Computed values

Si(100)-(2×1) with mixed OH/H termination, one OH and one H on every dimer, all OH on a common side of the row, etch step (*Si)2(*SiH)Si(OH) + HF(g) + H2O(g) → (*Si)2(*SiH)SiF + H2O(g) + H2O(g) (HF replacing OH, with H2O as the proton's relay), 1.18 nm² slab cell by transition-state theory on ωB97M-V//r2SCAN+rVV10 (remark: r2SCAN+rVV10 missed its lab check on barriers; a higher saddle may lie on the way; the products lie above the transition state) -> log10(k/s⁻¹) from the adsorbed state at 25 °C -1.2, log10(k/s⁻¹) from the adsorbed state at 250 °C 4.2, log10(k/s⁻¹) from the adsorbed state at 600 °C 7.0